Y8Ge5S (space group I-4), As substituting for Ge (site 2 of 2), 1 in 10 | DFT-PBEsol | ΔE_sub: -0.92 eV
GaAl4P4As (space group #44), (100) face, 3.9 Å thick | hybrid DFT (HSE06) | IP: 6.40 eV
Ga2Te5 (digallium pentatelluride) (space group #87), (101) face, 15.4 Å thick | DFT-PBEsol | γ_surf: 0.34 J/m^2
Cs5H4Br (space group #12), neutral missing H atom (site 2 of 2), 30-atom supercell | hybrid DFT (HSE06) | theoretical largest energy gap near the Fermi level: 2.527 eV | theoretical highest occupied to lowest unoccupied eigenvalue gap: 0.812 eV | total spin magnetic moment of the cell: 1 Bohr magnetons | largest local spin magnetic moment μ_spin: 0.018 Bohr magnetons